RuPSe (P21/c), P vacancy, in the growth that favours it most by r2SCAN with HSE06 band edges (remark: further charges may be stable) -> formation energy ΔEf with the Fermi level at the center of the bandgap 2.18 eV
La3BO3N2 (Pnma), (001) surface, ending in La over O by r2SCAN meta-GGA -> bulk CBM minus lowest unoccupied surface-state energy 0.20 eV, direction-averaged surface stress (tensile positive) 1.1 N/m
CsLuCdTe3 (Cmcm), (010) surface, ending in half a plane of Cs over 2 Te by r2SCAN+rVV10 -> calculated forbidden gap width at the crystal surface 1.81 eV
orthorhombic disilicon dinitride oxide, nickel hopping between interstitial positions, charge state 0 by RPA+ on r2SCAN's orbitals (remark: this method missed its lab check) -> ΔEm ([0 0 1] direction) 0.62 eV